Computed values

Calculations on Ga$_2$ZnLa$_2$ [C2/m] with r²SCAN+SOC yield a density of states within about 0.2 eV of the Fermi level of 0.497 states/eV per atom. With HSE, we obtain for the (11$\bar{2}$0) facet of AlRu$_4$Ta$_2$Ti [R$\bar{3}$m] (slab thickness = 10.9 Å) a density of states within about 0.2 eV of the Fermi level of 0.357 states/eV per atom. With HISS, we obtain for the (001) facet of Al$_4$GaCu$_7$ [P$\bar{1}$] (slab thickness = 6.3 Å) (remark: doubtful) a density of states within about 0.2 eV of the Fermi level of 0.284 states/eV per atom. Calculations on the (100) facet of In$_3$Sc$_2$ [P4/m] (slab thickness = 17.7 Å) with GGA-PBEsol yield a density of states within about 0.2 eV of the Fermi level of 0.772 states/eV per atom. With GGA-PBEsol, we obtain for the (111) facet of Ni$_6$Sc$_2$B [Fm$\bar{3}$m] (slab thickness = 8.6 Å) a density of states within about 0.2 eV of the Fermi level of 0.355 states/eV per atom. Calculations on the (100) facet of Hf$_3$CSb [Cmcm] (slab thickness = 7.0 Å) with r²SCAN yield a density of states within about 0.2 eV of the Fermi level of 0.620 states/eV per atom. With HSEsol, we obtain for the (10$\bar{1}$0) facet of Hf$_2$Si [P$\bar{6}$2m] (slab thickness = 18.8 Å) a density of states within about 0.2 eV of the Fermi level of 0.441 states/eV per atom. With r²SCAN, we obtain for Ca2Mg3Au2Ga [Cm] a density of states within about 0.2 eV of the Fermi level of 0.465 states/eV per atom.